- the aqueous equilibrium [NbO(O2)2(H2O)2]⁻ + H2O2 ⇌ [Nb(O2)3(H2O)]⁻ + 2 H2O, ligand, in any protonation state: peroxide: DLPNO-CCSD(T)/CBS//B3LYP-D4 plus ωB97M-V/SMD solvation with no outer waters (remark: not checked against measurements, and ωB97M-V/SMD's mean absolute error on binding constants is 8.1 log units) logarithm of the equilibrium constant (log_10 K) at 25 °C 5.3
- reaction [Zr(OH)₄(H₂O)₂] + C₂H₈O₇P₂ ⇌ [Zr(C₂H₅O₇P₂)(OH)(H₂O)₄] + H₂O in aqueous solution, ligand, in any protonation state: 1-hydroxyethane-1,1-diphosphonate: PBE0-D3(BJ)/SMD//B3LYP-D4 with no outer waters (remark: not checked against measurements, and ωB97M-V/SMD's mean absolute error on binding constants is 8.1 log units) logarithm of the equilibrium constant (log_10 K) at 25 °C 17.3
- conversion of [Hf(OH)₂(H₂O)₆]²⁺ to [Hf(C₂H₆O₇P₂)(H₂O)₆]²⁺ in water with uptake of one C₂H₈O₇P₂ and loss of 2 H₂O, ligand, in any protonation state: 1-hydroxyethane-1,1-diphosphonate: ωB97M-V/SMD//B3LYP-D4 with 12 explicit outer waters (remark: not checked against measurements, and ωB97M-V/SMD's mean absolute error on binding constants is 1.8 log units) logarithm of the equilibrium constant (log_10 K) at 25 °C 13.4, standard reaction free energy ΔG° at 25 °C -76.5 kJ/mol
- [HfF₂(OH)₄]²⁻(aq) + HF(aq) ⇌ [HfF₃(OH)₃]²⁻(aq) + H₂O: PBE0-D3(BJ)/SMD//B3LYP-D4 with no outer waters (remark: not checked against measurements, and ωB97M-V/SMD's mean absolute error on binding constants is 8.1 log units) logarithm of the equilibrium constant (log_10 K) at 25 °C 12.2
- formation of [WO₃(H₃SiO₄)]⁻ and H₂O from [WO₃(OH)]⁻ and H₄SiO₄ in aqueous media, ligand, in any protonation state: silicate: r²SCAN-D4/SMD//B3LYP-D4 with no outer waters (remark: not checked against measurements, and ωB97M-V/SMD's mean absolute error on binding constants is 8.1 log units) logarithm of the equilibrium constant (log_10 K) at 25 °C 0.6
- reaction [B(OH)₃] + C₂H₅NO₂ ⇌ [B(C₂H₄NO₂)(OH)₂] + H₂O in aqueous solution, ligand, in any protonation state: glycinate: DLPNO-CCSD(T)/CBS//B3LYP-D4 plus ωB97M-V/SMD solvation with no outer waters (remark: not checked against measurements, and ωB97M-V/SMD's mean absolute error on binding constants is 8.1 log units) logarithm of the equilibrium constant (log_10 K) at 25 °C -1.0
- aqueous equilibrium [B(OH)4]⁻ + C6H6O2 ⇌ [B(C6H4O2)(OH)2]⁻ + 2 H2O, ligand, in any protonation state: catecholate: PBE0-D3(BJ)/SMD//B3LYP-D4 with 12 explicit outer waters (remark: not checked against measurements, and ωB97M-V/SMD's mean absolute error on binding constants is 1.8 log units) logarithm of the equilibrium constant (log_10 K) at 25 °C 5.9
- [MoO₄]²⁻(aq) + C₆H₈O₇(aq) ⇌ [MoO₂(C₆H₅O₇)(OH)]²⁻(aq) + H₂O, ligand, in any protonation state: citrate: PBE0-D3(BJ)/SMD//B3LYP-D4 with 12 explicit outer waters (remark: not checked against measurements, and ωB97M-V/SMD's mean absolute error on binding constants is 1.8 log units) logarithm of the equilibrium constant (log_10 K) at 25 °C 4.6
- ligand substitution in aqueous medium ([WO₂(OH)₂(H₂O)₂] + C₄H₆O₆ ⇄ [WO(C₄H₄O₆)(OH)₂(H₂O)] + 2 H₂O), ligand, in any protonation state: L-tartrate: r²SCAN-D4/SMD//B3LYP-D4 with 12 explicit outer waters (remark: not checked against measurements, and ωB97M-V/SMD's mean absolute error on binding constants is 1.8 log units) logarithm of the equilibrium constant (log_10 K) at 25 °C 3.3
- reaction [CrOF₄(H₂O)] + HF ⇌ [CrF₅(OH)] + H₂O in aqueous solution: r²SCAN-D4/SMD//B3LYP-D4 with no outer waters (remark: not checked against measurements, and ωB97M-V/SMD's mean absolute error on binding constants is 8.1 log units) logarithm of the equilibrium constant (log_10 K) at 25 °C -28.8
- reaction [Ru(OH)₄(H₂O)₂] + H₂O₂ ⇌ [Ru(HO₂)(OH)₃(H₂O)₂] + H₂O in aqueous solution, ligand, in any protonation state: peroxide: ωB97M-V/SMD//B3LYP-D4 with no outer waters (remark: not checked against measurements, and ωB97M-V/SMD's mean absolute error on binding constants is 8.1 log units) logarithm of the equilibrium constant (log_10 K) at 25 °C 4.3, standard reaction free energy ΔG° at 25 °C -24.4 kJ/mol
- the aqueous equilibrium [MoO4]²⁻ + C2H4O3 ⇌ [MoO3(C2H2O3)]²⁻ + H2O, ligand, in any protonation state: glycolate: LC-ωPBE-D3(BJ)/SMD//B3LYP-D4 with no outer waters (remark: not checked against measurements, and ωB97M-V/SMD's mean absolute error on binding constants is 8.1 log units) logarithm of the equilibrium constant (log_10 K) at 25 °C 6.2
- the aqueous equilibrium [TaF5(OH)]⁻ + HF ⇌ [TaF6]⁻ + H2O: PBE0-D3(BJ)/SMD//B3LYP-D4 with no outer waters (remark: not checked against measurements, and ωB97M-V/SMD's mean absolute error on binding constants is 8.1 log units) logarithm of the equilibrium constant (log_10 K) at 25 °C 7.3
- aqueous complexation reaction [TiO(H₂O)₅]2+ + C₂H₅NO₂ = [TiO(C₂H₅NO₂)(H₂O)₄]2+ + H₂O, ligand, in any protonation state: glycinate: ωB97M-V/SMD//B3LYP-D4 with 12 explicit outer waters (remark: not checked against measurements, and ωB97M-V/SMD's mean absolute error on binding constants is 1.8 log units) logarithm of the equilibrium constant (log_10 K) at 25 °C 2.5, standard reaction free energy ΔG° at 25 °C -14.1 kJ/mol
- the aqueous equilibrium [CrO3(OH)]⁻ + H2O2 ⇌ [CrO2(O2)(OH)]⁻ + H2O, ligand, in any protonation state: peroxide: DLPNO-CCSD(T)/CBS//B3LYP-D4 plus ωB97M-V/SMD solvation with no outer waters (remark: not checked against measurements, and ωB97M-V/SMD's mean absolute error on binding constants is 8.1 log units; a large T1 diagnostic) logarithm of the equilibrium constant (log_10 K) at 25 °C 2.9
- aqueous equilibrium [MoO4]²⁻ + HF + H2O ⇌ [MoO3F(OH)(H2O)]²⁻: PBE0-D3(BJ)/SMD//B3LYP-D4 with 12 explicit outer waters (remark: not checked against measurements, and ωB97M-V/SMD's mean absolute error on binding constants is 1.8 log units) logarithm of the equilibrium constant (log_10 K) at 25 °C -6.8
- formation of [SbF₆]⁻ and H₂O from [SbF₅(OH)]⁻ and HF in aqueous media: ωB97M-V/SMD//B3LYP-D4 with 12 explicit outer waters plus a DLPNO-CCSD(T) correction found without them (remark: not checked against measurements, and ωB97M-V/SMD's mean absolute error on binding constants is 1.8 log units) logarithm of the equilibrium constant (log_10 K) at 25 °C -1.9
- the aqueous equilibrium [Hf(OH)6]²⁻ + C6H6O2 ⇌ [Hf(C6H4O2)(OH)4]²⁻ + 2 H2O, ligand, in any protonation state: catecholate: LC-ωPBE-D3(BJ)/SMD//B3LYP-D4 with no outer waters (remark: not checked against measurements, and ωB97M-V/SMD's mean absolute error on binding constants is 8.1 log units) logarithm of the equilibrium constant (log_10 K) at 25 °C 11.8
- aqueous-phase complexation reaction Hf(OH)₄(H₂O)₂ + HSO₄⁻ + H⁺ ⇌ Hf(SO₄)(OH)₂(H₂O)₃ + H₂O, ligand, in any protonation state: sulfate: ωB97M-V/SMD//B3LYP-D4 with 12 explicit outer waters (remark: not checked against measurements, and ωB97M-V/SMD's mean absolute error on binding constants is 1.8 log units) logarithm of the equilibrium constant (log_10 K) at 25 °C 11.2, standard reaction free energy ΔG° at 25 °C -63.9 kJ/mol
- aqueous-phase complexation reaction TaO(OH)₃(H₂O)₂ + H₂NSO₃⁻ + H⁺ ⇌ Ta(H₂NSO₃)(OH)₄(H₂O) + H₂O, ligand, in any protonation state: sulfamate: PBE0-D3(BJ)/SMD//B3LYP-D4 with no outer waters and a literature proton hydration energy (remark: not checked against measurements, and ωB97M-V/SMD's mean absolute error on binding constants is 8.1 log units) logarithm of the equilibrium constant (log_10 K) at 25 °C 5.2
- aqueous equilibrium [CrO2Cl(OH)] + Cl⁻ + H2O + H⁺ ⇌ [CrO2Cl2(H2O)2]: PBE0-D3(BJ)/SMD//B3LYP-D4 with no outer waters and a literature proton hydration energy (remark: not checked against measurements, and ωB97M-V/SMD's mean absolute error on binding constants is 8.1 log units) logarithm of the equilibrium constant (log_10 K) at 25 °C -3.6
- reaction [MoO₂(OH)₂(H₂O)] + C₂H₅NO₂ ⇌ [MoO₂(C₂H₄NO₂)(OH)(H₂O)] + H₂O in aqueous solution, ligand, in any protonation state: glycinate: r²SCAN-D4/SMD//B3LYP-D4 with no outer waters (remark: not checked against measurements, and ωB97M-V/SMD's mean absolute error on binding constants is 8.1 log units) logarithm of the equilibrium constant (log_10 K) at 25 °C 2.4
- reaction [NbO(OH)₃(H₂O)₂] + NH₂OH ⇌ [NbO(NH₂OH)(OH)₃(H₂O)] + H₂O in aqueous solution, ligand, in any protonation state: hydroxylamine: ωB97M-V/C-PCM//B3LYP-D4 with no outer waters (remark: not checked against measurements, and ωB97M-V/SMD's mean absolute error on binding constants is 8.1 log units) logarithm of the equilibrium constant (log_10 K) at 25 °C 2.2
- formation of [SiF₂(OH)₃]⁻ and H₂O from [SiF(OH)₄]⁻ and HF in aqueous media: ωB97M-V/SMD//B3LYP-D4 with no outer waters (remark: not checked against measurements, and ωB97M-V/SMD's mean absolute error on binding constants is 8.1 log units) logarithm of the equilibrium constant (log_10 K) at 25 °C 11.4, standard reaction free energy ΔG° at 25 °C -64.9 kJ/mol